ωB97M-V//ωB97X-D3(BJ) predicts that gaseous NiCp2 (name: bis(cyclopentadienyl)nickel) has a ΔE for anion relaxation from the neutral geometry to a rearranged structure of -0.45 eV. ωB97M-V//ωB97X-D3(BJ) gives gaseous TaS2 (name: tantalum disulfide) (remark: spin-contaminated) an energy change on structural relaxation of the anion after vertical electron attachment of -0.15 eV. ωB97M-V//ωB97X-D3(BJ) gives gaseous ZrCp2Cl (name: chlorobis(cyclopentadienyl)zirconium) (remark: a ground state's spin is unsure) an energy change on structural relaxation of the anion after vertical electron attachment of -0.09 eV. ωB97M-V//ωB97X-D3(BJ) predicts that gaseous RuMe2 (name: dimethylruthenium) (remark: a ground state's spin is unsure) has an energy change on structural relaxation of the anion after vertical electron attachment of -0.33 eV. ωB97M-V//ωB97X-D3(BJ) gives gaseous BiI (name: bismuth monoiodide) (remark: a ground state's spin is unsure) an energy change on structural relaxation of the anion after vertical electron attachment of -0.13 eV. ωB97M-V//ωB97X-D3(BJ) predicts that gaseous RuS (name: ruthenium monosulfide) has an energy change on structural relaxation of the anion after vertical electron attachment of -0.02 eV. ωB97M-V//ωB97X-D3(BJ) gives gaseous SnCl2(NEtMe) (name: dichloro(ethylmethylamido)tin) an energy change on structural relaxation of the anion after vertical electron attachment of -0.58 eV. ωB97M-V//ωB97X-D3(BJ) gives gaseous Nb(O)Me (name: methyloxoniobium) (remark: a ground state's spin is unsure; spin-contaminated) an energy change on structural relaxation of the anion after vertical electron attachment of -0.03 eV. ωB97M-V//ωB97X-D3(BJ) gives gaseous RuCl2(NH2) (name: amidodichlororuthenium) (remark: spin-contaminated) an energy change on structural relaxation of the anion after vertical electron attachment of -0.74 eV. ωB97M-V//ωB97X-D3(BJ) gives gaseous MnCl2 (name: manganese dichloride) an energy change on structural relaxation of the anion after vertical electron attachment of -0.02 eV. ωB97M-V//ωB97X-D3(BJ) predicts that gaseous MoCpCl(CO) (name: carbonylchloro(cyclopentadienyl)molybdenum) has an energy change on structural relaxation of the anion after vertical electron attachment of -0.25 eV. ωB97M-V//ωB97X-D3(BJ) predicts that gaseous AuBr3 (name: gold tribromide) has an energy change on structural relaxation of the anion after vertical electron attachment of -0.33 eV. ωB97M-V//ωB97X-D3(BJ) predicts that gaseous RuF(OH) (name: fluoro(hydroxo)ruthenium) has an energy change on structural relaxation of the anion after vertical electron attachment of -0.13 eV. ωB97M-V//ωB97X-D3(BJ) gives gaseous Pt(OAc) (name: (acetato)platinum) a ΔE for anion relaxation from the neutral geometry to a rearranged structure of -0.55 eV. ωB97M-V//ωB97X-D3(BJ) gives gaseous Ni(MeCp)H (name: hydrido(methylcyclopentadienyl)nickel) an energy change on structural relaxation of the anion after vertical electron attachment of -0.14 eV. ωB97M-V//ωB97X-D3(BJ) predicts that gaseous WF5(NHtBu) (name: (tert-butylamido)pentafluorotungsten) has an energy change on structural relaxation of the anion after vertical electron attachment of -0.43 eV. ωB97M-V//ωB97X-D3(BJ) predicts that gaseous Bi(NMe2) (name: (dimethylamido)bismuth) (remark: a ground state's spin is unsure) has an energy change on structural relaxation of the anion after vertical electron attachment of -0.06 eV. ωB97M-V//ωB97X-D3(BJ) gives gaseous TiCpH (name: (cyclopentadienyl)hydridotitanium) (remark: a ground state's spin is unsure; more diffuse functions might bind the anion more) an energy change on structural relaxation of the anion after vertical electron attachment of -0.03 eV. ωB97M-V//ωB97X-D3(BJ) gives gaseous TaH2F (name: fluorodihydridotantalum) (remark: a ground state's spin is unsure) an energy change on structural relaxation of the anion after vertical electron attachment of -0.13 eV. ωB97M-V//ωB97X-D3(BJ) gives gaseous Fe(CO)3(CNMe) (name: tricarbonyl(methyl isocyanide)iron) (remark: a ground state's spin is unsure; spin-contaminated) an energy change on structural relaxation of the anion after vertical electron attachment of -0.71 eV. ωB97M-V//ωB97X-D3(BJ) gives gaseous LaCp (name: (cyclopentadienyl)lanthanum) (remark: a ground state's spin is unsure; spin-contaminated) an energy change on structural relaxation of the anion after vertical electron attachment of -0.02 eV. ωB97M-V//ωB97X-D3(BJ) predicts that gaseous SeO2(OH) (name: hydroxodioxoselenium) has an energy change on structural relaxation of the anion after vertical electron attachment of -0.50 eV. ωB97M-V//ωB97X-D3(BJ) gives gaseous Ni(OH) (name: hydroxonickel) (remark: a ground state's spin is unsure) an energy change on structural relaxation of the anion after vertical electron attachment of -0.04 eV. ωB97M-V//ωB97X-D3(BJ) gives gaseous CoOBr (name: bromooxocobalt) an energy change on structural relaxation of the anion after vertical electron attachment of -0.04 eV. ωB97M-V//ωB97X-D3(BJ) gives gaseous MeCp (name: methylcyclopentadienyl radical) an energy change on structural relaxation of the anion after vertical electron attachment of -0.19 eV. ωB97M-V//ωB97X-D3(BJ) gives gaseous TiF3(NH3) (name: amminetrifluorotitanium) (remark: a ground state's spin is unsure; spin-contaminated) an energy change on geometry relaxation after vertical electron attachment to the neutral (anion breaks into loosely associated fragments) of -0.18 eV. ωB97M-V//ωB97X-D3(BJ) gives gaseous TaH2F2 (name: difluorodihydridotantalum) (remark: a ground state's spin is unsure) an energy change on structural relaxation of the anion after vertical electron attachment of -0.38 eV. ωB97M-V//ωB97X-D3(BJ) gives gaseous IrCp(OH2) (name: aqua(cyclopentadienyl)iridium) (remark: a ground state's spin is unsure; spin-contaminated) an energy change on geometry relaxation after vertical electron attachment to the neutral (anion breaks into loosely associated fragments) of -0.45 eV. ωB97M-V//ωB97X-D3(BJ) gives gaseous Fe(allyl) (name: (allyl)iron) (remark: a ground state's spin is unsure) an energy change on structural relaxation of the anion after vertical electron attachment of -0.04 eV. ωB97M-V//ωB97X-D3(BJ) gives gaseous ZrFCl (name: chlorofluorozirconium) (remark: a ground state's spin is unsure) an energy change on structural relaxation of the anion after vertical electron attachment of -0.12 eV. ωB97M-V//ωB97X-D3(BJ) gives gaseous PtF3 (name: platinum trifluoride) an energy change on structural relaxation of the anion after vertical electron attachment of -0.31 eV. ωB97M-V//ωB97X-D3(BJ) predicts that gaseous Ni(NH2)2 (name: diamidonickel) (remark: a structure keeps a stray imaginary mode) has an energy change on structural relaxation of the anion after vertical electron attachment of -0.02 eV.